Simulation summary

ordered Si0.5Ge0.5 (P-3m1), (11-20) plane strained biaxially by +1.6% by PET-OMat-S (machine-learned potential) → volume 22.5 Å³/atom
Mn3SnN (R-3m), +1.5% biaxial strain in the (0001) plane by DFT-PBE → strain normal to the (0001) plane -0.799 %